Simulation summary

[DFT-LDA] wurtzite GaN with Sr on 8.33% of the cation sites and Ti on 8.33% of the cation sites, stress-free, one quasi-random Ga40Sr4Ti4N48 cell, uniform polarization reversal through the layered hexagonal structure (remark: not checked against measurements): switching barrier = 376.5 meV per formula unit, energy of the reversed state relative to the start, with the dopants left in place = 13.2 meV per formula unit, spontaneous polarization (half the charge switched along c) = 129.1 μC/cm²
[LAK] O_i defect in a TiN(001)/a-HfO2/TiN(001) capacitor stack with an added O areal density of 5.2 nm⁻², 4.3 Å from the electrode's outer plane at interface 1, in the amorphous HfO2, 8.6×10¹³ per cm² (remark: one site in one model; includes a wider rearrangement of the stack; only one void was searched; not checked against measurements): formation energy at the electrode's Fermi level (against O2 molecules) = -1.99 eV
[ωB97X-D3(BJ)] transition state of the gas-phase reaction Al(CH3CH(CH3)O)(CH3)2 + cyclo[OSiH2OSiH2OSiH2OSiH2] → Al(OSiH2OSiH2OSiH2OSiH2CH3)(CH3CH(CH3)O)(CH3), singlet path; second reactant: a molecular model of a siloxane ring of four Si; surface modeled: silica: Si-C distance (forming bond) = 2.14 Å, Si-C Mayer bond order (forming bond) = 0.67
[GGA-PBEsol] amorphous SiO2 with 4.1 OH/nm², band of the Si-O stretch of OH bonded to Hf and Si (mixed with the bend of OH bonded to Si; one mode per cell) at the reacting site after the step O-H* + HfCl4 → O-HfCl3* + HCl, 1.5 nm² cell (remark: not checked against measurements; one small patch, and a learned potential made the glass; the product may have lower forms): infrared intensity (per cell, field normal to the surface) = 16 km/mol
[binary-encounter-Bethe (BEB) theory on Hartree-Fock orbitals with an ωB97M-V threshold] gaseous ReO3Br, name: bromotrioxorhenium (remark: not checked against measurements; Hartree-Fock's electronic state may differ from DFT's): total electron-impact ionization cross section at 12 eV = 0.0102 Å², total electron-impact ionization cross section at 15 eV = 0.670 Å², total electron-impact ionization cross section at 20 eV = 2.64 Å², total electron-impact ionization cross section at 30 eV = 6.05 Å², total electron-impact ionization cross section at 50 eV = 9.23 Å², total electron-impact ionization cross section at 70 eV = 10.2 Å²
[r²SCAN] monoclinic ZrO2, Na_{i}, in the lowest form on its migration path (remark: a rival form or path lies close; not checked against measurements): relaxation volume (charge +1, Fermi level at the valence band top) = 8.4 Å³, relaxation volume (charge +1, Fermi level at the conduction band bottom) = 8.5 Å³
[PBE0-D3(BJ)] gas-phase reaction Al(CH3CH(CH2)CH3)2(MeCp) → Al(CH3CH(CH2)CH3)(MeCp)(CH3) + CH3CHCH2 (remark: not checked against measurements): reaction enthalpy at 298 K = 91.7 kJ/mol, reaction entropy at 298 K and 1 bar = 192 J/(mol K)
[rev-vdW-DF2] elementary step SiH3Br* + * → SiH2Br* + H* on tetragonal MoSi2(112) with Si termination (remark: not checked against measurements): reaction energy (each species adsorbed separately) = -1.09 eV
[harmonic transition-state theory on optB88-vdW//rev-vdW-DF2] MoO2F* dissociation to MoO2* + F* on O/Mo(110) with 10.7 O atoms/nm², 1.12 nm² cell (remark: the same calculation in rev-vdW-DF2 missed its lab check on clean surfaces' barriers; the layer rearranges into a higher form than its reference, and a lower one may exist; the layer has a lower arrangement that the search missed; the barrier may be too high, as the path starts above the reactants' lowest state; the surface itself rearranges): log10 of the forward rate constant in s⁻¹ (200 °C) = -10.2, log10 of the forward rate constant in s⁻¹ (300 °C) = -6.3, log10 of the forward rate constant in s⁻¹ (400 °C) = -3.5, log10 of the backward rate constant in s⁻¹ (300 °C, per site at unit coverages) = 3.0
[RPBE//rev-vdW-DF2] Al(CH3CH(CH2)CH3)2Cl → Al(CH3CH(CH2)CH3)2 + Cl (all species adsorbed, RuAl(100), Al termination): activation barrier from the adsorbed reactant = 0.37 eV, energy of the transition state relative to the gas-phase reactant = -0.09 eV
[ωB97M-V/SMD//B3LYP-D4] Si-N hydrolysis in Si(NH2)3-N(SiH3)2 (SiN cluster model, aqueous, F⁻-assisted), 3 further explicit waters, etchant at 1 mol/L, associative path (remark: this method missed its lab check): electronic energy of the reactant complex relative to the separated reactants = -45.9 kJ/mol, electronic energy of the first transition state relative to the separated reactants (Si-O forms and 2 H transfers) = 33.6 kJ/mol, electronic energy of the intermediate relative to the separated reactants (adduct) = -70.6 kJ/mol, electronic energy of the second transition state relative to the separated reactants (Si-N breaks and 2 H transfers) = 14.0 kJ/mol, electronic energy of the product complex relative to the separated reactants = -90.5 kJ/mol
[B2GP-PLYP-D3(BJ)//ωB97X-D3(BJ)] gas-phase electron–HfOBr2 collision process yielding the HfOBr⁺ fragment ion, a neutral Br atom and 2 free electrons (remark: not checked against measurements): thermochemical threshold energy at 0 K = 11.91 eV
[LAK on r2SCAN geometries] amorphous InGaZnO4, Zn atom (bonded to 5 O; to 4 O without the defect; 2.60 Å from the defect) at an O vacancy holding one H (charge +1; as H on metal; the missing O was bonded to 1 In, 1 Ga and 2 Zn; nearest metals Ga at 1.9 Å, In at 2.3 Å, Zn at 2.6 Å, Zn at 3.1 Å and In at 3.6 Å) (remark: such values missed their lab check; a learned potential made the glass; includes a lasting rearrangement of the glass; the sign means little, as η is near 1): quadrupole coupling C_Q of ⁶⁷Zn = -30.7 MHz
[ωB97M-V//r2SCAN+rVV10] α-AlF3(11-20), reaction Al* + 3 F* + 2 H2(g) → Al vacancy + AlH2F(g) + 2 HF(g) at a top Al atom (originally bonded to 5 F), 1.39 nm² cell (remark: r2SCAN+rVV10 missed its lab check on which materials etch): overall reaction energy per atom removed = 7.32 eV
[r2SCAN-D4/SMD//B3LYP-D4] Ge-Ge bond breaking by H3PO4 in aqueous germanium etching (cluster model GeH2(GeH3)-GeH3), 3 further explicit waters, etchant at 1 mol/L, direct path with no adduct (remark: this method missed its lab check; ωB97M-V's barriers for Ge and SiGe are far above those from measured etch rates): Gibbs energy barrier at 25 °C (largest rise from the reactants or any minimum reached first) = 166.1 kJ/mol, log10 of the Eyring rate per bond in s⁻¹ (25 °C, 1 mol/L of etchant) = -16.3
[HISS] O vacancy in amorphous In–Ga–Zn–O with a cation ratio In:Ga:Zn of 4:1:1, 174-atom sample no. 4, Fermi level at the conduction band minimum, against ½O2 (remark: a learned potential made the glass; not checked against measurements; the highest saddle's energy is only estimated; corrected for the glass's own relaxation): lowest formation energy plus long-range migration barrier (charge +2) = 3.64 eV
[r2SCAN+rVV10] polar orthorhombic (Pca21) HfO2 with Mg on 3.12% of the cation sites and compensating vacancies on 1.56% of the O sites, clamped to the polar phase's (001) plane at 0% biaxial strain, in its own lowest orientation, one quasi-random Hf31MgO63 cell (remark: not checked against measurements): energy relative to the polar Pca21 film = 0.0 meV per formula unit
[ωB97M-V/SMD//B3LYP-D4] breaking of the In-Sb bond in a cluster model of InSb, In(OH)2(H2O)-SbH2, on reaction with OH⁻ in the aqueous phase, 3 further explicit waters, etchant at 1 mol/L, hydrolysis (remark: this method missed its lab check; no saddle was found, so a constrained structure stands in for it; includes the metal's uptake of water; the metal may hold too few waters): Gibbs energy of the first transition state relative to the separated reactants (In-O forms and In-Sb breaks, 25 °C) = 67.3 kJ/mol
[r2SCAN+rVV10] rutile-type TiO2–ZrO2 superlattice with (001) interfaces, 5 and 1 cation planes in turn, stress-free, space group Cmcm (remark: not checked against measurements; the rutile cell can't hold a distortion that may lower it): share of O in the valence band edge = 0.98, share of Ti in the conduction band edge = 0.94
[BEEF-vdW on rescaled rev-vdW-DF2 geometries] substitutional Br at a site 3.7 Å below the Cu(110) surface (remark: the same calculation in rev-vdW-DF2 missed its lab check on pure metals): substitution energy (Br taken from gaseous HBr minus ½ H2, Cu returned to solid Cu) = 2.25 eV
[PBEsol ΔSCF on r2SCAN geometries] C (Fd-3m), B on C's site next to N on C's site, charge 0, atom: N with 3 C at 1.53 Å and 1 B at 1.60 Å, part of the defect (remark: such values missed their lab check): core-level N 1s binding-energy shift (relative to N on C's site at charge +1) = -1.75 eV
[HSE06 on r2SCAN geometries] amorphous phase of In-Ga-Zn-O with 3:1:2 cation stoichiometry, In atom (neighbours O at 2.07, 2.12, 2.15, 2.23 and 2.28 Å; nearest metal In at 3.28 Å; 3.01 Å from the defect) at an O vacancy (charge +2; the missing O was bonded to 3 In and 1 Zn; nearest metals Zn at 1.9 Å, In at 1.9 Å, In at 2.6 Å, In at 2.9 Å and In at 3.0 Å) (remark: such values missed their lab check, which had only other elements; a learned potential made the glass): quadrupole coupling C_Q of ¹¹⁵In = 295 MHz, field-gradient asymmetry η = 0.36
[rev-vdW-DF2] a parallel bilayer of WS2 in AbA AbA stacking, at +2% biaxial strain, sites lettered from the bottom, anions in capitals (remark: not checked against measurements; sensitive to the choice of valence shells): energy relative to AbA BcB stacking = 73.41 meV per unit cell, interlayer spacing between the facing atomic planes = 3.649 Å
[PBE0-D3(BJ)//ωB97X-D3(BJ)] gaseous RhCp(NH3)⁻, doublet, rearranged, anion of: ammine(cyclopentadienyl)rhodium (remark: the ion is at best metastable): electronic energy of the quartet relative to the doublet = 0.24 eV
[optB88-vdW//r2SCAN+rVV10] a-Si3N4 surface bearing 4.3 NH2 groups and 4.3 NH groups per nm², reaction MoCl5 → MoCl5* (in which the surface's Si-N bond parts), 1.16 nm² cell (remark: r2SCAN+rVV10 missed its lab check on barriers; its edge-sharing tetrahedra may be unusually reactive; one patch of a glass that a learned potential made; the slab has a lower form): transition-state energy (relative to the separated reactants) = -1.09 eV
[r²SCAN] Rh (Fm-3m), free-standing 0.56 nm diameter [111] nanowire, 12 atoms per repeat, 300 K, current along the wire (remark: not checked against measurements; a lower magnetic state may have been missed; magnetic here, unlike the bulk, perhaps spuriously; another spin state competes): ballistic conductance = 2.96 G₀, ballistic conductance per cross-sectional area = 0.915 ×10¹⁵ S/m², ratio to the bulk's ballistic conductance per area = 0.414, ratio to the bulk's conductivity (at the same constant relaxation time) = 0.316, share of the ballistic conductance in the majority spin channel = 34 %
[HSE] a-HfO2 on a-InGaZn4O7, Zn atom (bonded to 4 O at 1.94 to 2.05 Å; 5.9 Å into the amorphous InGaZn4O7 from the interface) in a stack (remark: one small model of the interface): intrinsic-atomic-orbital (IAO) charge of Zn (ground state) = 1.46 e
[HSE06 on r2SCAN+rVV10 geometries] In-doped rocksalt AlN with 16.7% of the cation sites substituted, stress-free, one quasi-random Al40In8N48 cell (remark: the same calculation in r2SCAN+rVV10 missed its lab check): energy relative to the wurtzite phase = 431.1 meV per formula unit
[HSE06-D3//r2SCAN+rVV10] CH4 adsorbed on aminated monoclinic HfO2 (001) with surface densities of 3.8 bridging NH2 and 3.8 bridging OH per nm², coverage 0.95 per nm², intact (remark: not checked against measurements; the surface is metastable, as it has a lower form): adsorption energy (negative if bound) = -0.25 eV
[r2SCAN ΔSCF on r2SCAN+rVV10 geometries] adsorbate-free Ru (0001) facet, Cu atom (in C5H7CuO2; bonded to O, and to 3 Ru of the surface) of the adsorbed product of the step Cu(acac)2 → Cu(acac)* + acac*, coverage 0.99 per nm² (remark: its lab check passed, but had no case like this; its calibration, in a metal, may not carry over; the product may have lower forms; less sure for a transition metal in a compound): core-level Cu 2p3/2 binding energy (from the Fermi level, calibrated to one measured line) = 932.11 eV
[r2SCAN+rVV10] polar orthorhombic (Pca21) HfO2 with 75% Zr on the cation sites, the dopants filling adjacent cation planes in turn, normal to the a axis, stress-free, Zr24Hf8O64 cell, lowest unconstrained path found for polarization reversal in 32 formula units (remark: not checked against measurements): switching barrier = 50.5 meV per formula unit
[B2GP-PLYP-D3(BJ)//ωB97X-D3(BJ)] gas-phase ion-pair formation e⁻ + CuCp → Cu⁺ + Cp⁻ + e⁻ (remark: not checked against measurements): thermochemical threshold energy at 0 K = 8.36 eV